First-principles data

1. the reaction SiH3Cl* → SiH3* + Cl* on Si-terminated tetragonal WSi2(112) precovered with 4.8 CH3 per nm², 1.24 nm² cell: rev-vdW-DF2 (remark: this method missed its lab check on clean surfaces' barriers; the barrier may be too high, as the path starts above the reactants' lowest state; the surface itself rearranges; the layer rearranges into a higher form than its reference, and a lower one may exist; DFT didn't follow the whole path) activation energy from the adsorbed reactant 1.56 eV, reverse activation barrier from the separately adsorbed products 1.26 eV, energy of the activated complex relative to the reactant in the gas phase 1.33 eV
2. reaction Rh(acac)(cod)* → Rh(acac)* + cod* on Rh(211) precovered with 5.6 Al per nm², 1.78 nm² cell, acac: acetylacetonate, cod: 1,5-cyclooctadiene: r2SCAN+rVV10//rev-vdW-DF2 (remark: the same calculation in rev-vdW-DF2 missed its lab check on clean surfaces' barriers; it may split as it lands; the slab's lower magnetic state isn't used) activation energy from the adsorbed reactant 1.01 eV
3. reaction AlCpI2* → AlI2* + (Cp)* on Al/Cu-terminated η2-CuAl(001) (axes b < c < a): RPBE//rev-vdW-DF2 (remark: an adsorbate's ring lies on the surface, and has nearly left its metal) activation energy from the adsorbed reactant 1.03 eV
4. N2H4* → NH2NH* + H* step on the (10-15) facet of Ru precovered with 0.6 p-cymene per nm², 1.69 nm² cell, cymene: p-cymene: optB88-vdW//rev-vdW-DF2 (remark: the same calculation in rev-vdW-DF2 missed its lab check on clean surfaces' barriers; the search may have missed a lower arrangement of the layer) activation energy from the adsorbed reactant 0.65 eV, reverse activation barrier from the separately adsorbed products 1.04 eV
5. CH3NCHCCH2* → CH2CCHNCH2* + H* step on the (101) face of Al/Cu-terminated θ-CuAl2: rev-vdW-DF2 (remark: this method missed its lab check) activation energy from the adsorbed reactant 1.31 eV
6. decomposition of adsorbed CH2C to adsorbed CH2 and adsorbed atomic carbon on Al/Ru-terminated RuAl(110): optB88-vdW//rev-vdW-DF2 (remark: the same calculation in rev-vdW-DF2 missed its lab check) activation energy from the adsorbed reactant 1.65 eV
7. the reaction HCOOH* → CHOH* + O* on Pt(111): RPBE//rev-vdW-DF2 activation energy from the adsorbed reactant 1.78 eV, energy of the activated complex relative to the reactant in the gas phase 1.82 eV
8. reaction Si2H6* → 2 SiH3* on Ni/Si-terminated NiSi(111) precovered with 1.9 acac per nm², 1.54 nm² cell, acac: acetylacetonate: RPBE//rev-vdW-DF2 (remark: the path may rise further; only an estimate, as no saddle converged; the reactant is unbound in this method, so this means little) activation energy from the adsorbed reactant 0.89 eV
9. surface reaction HCOOH* → HCO* + OH* on Mo(110) precovered with 2.3 (EtCp)/nm², surface cell area 1.75 nm²: rev-vdW-DF2 (remark: this method missed its lab check on clean surfaces' barriers) activation energy from the adsorbed reactant 0.36 eV, reverse activation barrier from the separately adsorbed products 1.65 eV
10. the reaction C2H6* → C2H5* + H* on Si/Ti-terminated C54-TiSi2(131) (axes a < b < c): rev-vdW-DF2 (remark: this method missed its lab check; the barrier may be too low, as DFT didn't follow the whole path) activation energy from the adsorbed reactant 0.87 eV, energy of the activated complex relative to the reactant in the gas phase 0.28 eV
11. RhF3* → RhF2* + F* on Cl-precovered Al/Rh-terminated RhAl(110) (3.0 Cl/nm²), surface cell area 1.01 nm²: r2SCAN+rVV10//rev-vdW-DF2 (remark: the same calculation in rev-vdW-DF2 missed its lab check on clean surfaces' barriers; the saddle has no imaginary mode on a rigid slab; the saddle is mainly another motion than the bond's breaking; further bonds break past the saddle) activation energy from the adsorbed reactant 0.38 eV, reverse activation barrier from the separately adsorbed products 0.74 eV
12. the reaction Ir(EtCp)(cod)* → Ir(EtCp)* + cod* on Ir(211) precovered with 7.7 NH per nm², 1.82 nm² cell, cod: 1,5-cyclooctadiene: r2SCAN+rVV10//rev-vdW-DF2 (remark: the same calculation in rev-vdW-DF2 missed its lab check on clean surfaces' barriers; an adsorbed state may be short-lived; the path may rise further; only an estimate, as no saddle converged) activation energy from the adsorbed reactant 2.48 eV
13. dissociation of Ti(CH3CH(CH3)OH)(NH2)* into Ti(NH2)* and CH3CH(CH3)OH* on N/Ti-terminated TiN(100): rev-vdW-DF2 (remark: this method missed its lab check; only an estimate, as no saddle converged) activation energy from the adsorbed reactant 0.52 eV
14. SiCl4* → SiCl3* + Cl* step on Si-terminated CoSi2(111) at a CO precoverage of 3.6 nm⁻², surface cell area 1.12 nm²: r2SCAN+rVV10//rev-vdW-DF2 (remark: the same calculation in rev-vdW-DF2 missed its lab check on clean surfaces' barriers) activation energy from the adsorbed reactant 1.43 eV, energy of the activated complex relative to the reactant in the gas phase 0.93 eV, ΔΔE_TS (covered − clean, each vs. gas phase) 0.28 eV
15. reaction Hf(N(CH3)2)(NH3)(Cp)* → Hf(NH3)(Cp)* + N(CH3)2* on Hf/N-terminated HfN(100): RPBE//rev-vdW-DF2 activation energy from the adsorbed reactant 0.87 eV
16. the reaction Al(C2H5)3* → Al(C2H5)2* + C2H5* on Al-terminated γ-TiAl(110) precovered with 7.3 Br per nm², 1.37 nm² cell: RPBE//rev-vdW-DF2 (remark: the surface itself rearranges; the layer has a lower arrangement that the search missed; the saddle has no imaginary mode on a rigid slab; may include a further rebuilding of the surface; the saddle is mainly another motion than the bond's breaking) activation energy from the adsorbed reactant 0.35 eV
17. nitrogen loss from adsorbed HCN (HCN* → CH* + N*) on the Mo/Si-terminated (110) slab of tetragonal MoSi2: optB88-vdW//rev-vdW-DF2 (remark: the same calculation in rev-vdW-DF2 missed its lab check) activation energy from the adsorbed reactant 1.33 eV, energy of the activated complex relative to the reactant in the gas phase -0.82 eV
18. cleavage of hydrogen from surface-bound AlHI, with AlI and H both staying adsorbed, on NiAl(100) terminated by aluminum: r2SCAN+rVV10//rev-vdW-DF2 (remark: the same calculation in rev-vdW-DF2 missed its lab check) activation energy from the adsorbed reactant 0.45 eV
19. Al(CH3CH(CH2)CH3)(CH3O)* -> Al(CH3O)* + CH3CH(CH2)CH3* on D023-ZrAl3(110), Al terminated: RPBE//rev-vdW-DF2 activation energy from the adsorbed reactant 0.85 eV
20. reaction SiH3N(CH3)2* → N(CH3)2* + SiH3* on Si-terminated PtSi(011) (axes b < a < c) precovered with 3.8 PF3 per nm², surface cell area 1.58 nm²: rev-vdW-DF2 (remark: this method missed its lab check on clean surfaces' barriers; the layer rearranges into a lower form than its reference; the barrier may be far too high, as the path may not begin at the reactant's lowest pose; counts from the reactant's rearranged layer; the top may be too high, as its layer is in a higher form than the reactant's) activation energy from the adsorbed reactant 1.14 eV
21. reaction ScCp2Cl* → ScCpCl* + (Cp)* on Al/Sc-terminated Al3Sc(111) precovered with 2.5 (Cp) per nm², surface cell area 2.03 nm²: RPBE//rev-vdW-DF2 (remark: an adsorbed state may be short-lived; the path may rise further; a lower path may have been missed; only an estimate, as no saddle converged; DFT didn't follow the whole path) activation energy from the adsorbed reactant 1.92 eV
22. bond cleavage in adsorbed SiI2N(C(CH3)(NCH(CH3)2))(CH(CH3)2) yielding the adsorbates SiIN(C(CH3)(NCH(CH3)2))(CH(CH3)2) and I on CoSi(100) with mixed Co/Si termination: r2SCAN+rVV10//rev-vdW-DF2 (remark: the same calculation in rev-vdW-DF2 missed its lab check; close to its periodic image, so may depend on the cell's size; the slab's lower magnetic state isn't used) activation energy from the adsorbed reactant 0.17 eV